DFT results

MgP2 in I4_122 | HLE17 | electron effective mass m* 0.30 m0
SbGaSSe2 in R3m | OFR2 | electron effective mass m* 0.21 m0
LiHfNO in P-6m2 | r²SCAN | electron effective mass m* 0.56 m0
Cd2BeSSe2 in P3m1 | HLE17 | electron effective mass m* 0.21 m0
Cd4Zn4S5Se3 in P3m1 | r²SCAN | electron effective mass m* 0.15 m0
CaAg2SnSe4 in I-4 | r²SCAN | electron effective mass m* 0.17 m0
CsKH2 in R3m | HSE06 | electron effective mass m* 0.46 m0
LiRuCl6 in R-3 | HSE06 (remark: not the ground state; doubtful) | electron effective mass m* 1.18 m0
HgMg3S2Te2 in P3m1 | LDA | electron effective mass m* 0.12 m0
YBiOS2 in Ima2 | PBEsol | electron effective mass m* 0.22 m0
In2GaAlSb4 in I-4 | r²SCAN | electron effective mass m* 0.04 m0
Rb5BrI4 in I4/mmm | PBEsol | electron effective mass m* 0.34 m0
Bi3SbTe4Br4 in Cm | HSE06+D3(BJ) | electron effective mass m* 0.42 m0
Mg2HgO3 in R-3m | PBEsol | electron effective mass m* 0.38 m0
BaSiTe3 in C2/m | GLLB-SC | electron effective mass m* 0.76 m0
CaNbNO2 in P4mm | optB86b-vdW (remark: doubtful) | electron effective mass m* 0.62 m0
Ca2Cu4Te3Se in Cm | HSE06 | electron effective mass m* 0.19 m0
Ga2In2AlN5 in R-3m | r²SCAN | electron effective mass m* 0.27 m0
Sr4MgSe5 in R-3m | r²SCAN | electron effective mass m* 0.42 m0
potassium tin tribromide (KSnBr3) in R3c | HSE06 | electron effective mass m* 0.56 m0
Cs2CaZn2Se3S in Cm | PBEsol+D3(BJ) | electron effective mass m* 0.24 m0
Cs2Li2TiTe4 in C222 | LDA (remark: doubtful) | electron effective mass m* 1.68 m0
SnHgS2 in P3m1 | PBEsol (remark: doubtful: the gap is so narrow that the bands may be inverted) | electron effective mass m* 0.42 m0
BaPbHf2O6 in Imm2 | PBEsol | electron effective mass m* 0.40 m0
Zn3Ga3Te2SeI3 in P31m | rVV10 | electron effective mass m* 0.09 m0
CsAuSe in Cmcm | MS2 | electron effective mass m* 0.39 m0
BiSb3Se4Te2 in Cm | rVV10 (remark: doubtful: the gap is so narrow that the bands may be inverted) | electron effective mass m* 0.16 m0
Li4HfPtO6 in C2 | HSE06 | electron effective mass m* 2.06 m0
Ba3Ga3Ge2SbO14 in P321 | SG4 | electron effective mass m* 0.38 m0
Cd2PbS2Se in P1 | PBEsol | electron effective mass m* 0.23 m0
MgTiIrGa in F-43m | PBEsol | electron effective mass m* 0.89 m0
KAgCu2Br4 in I222 | LDA | electron effective mass m* 0.44 m0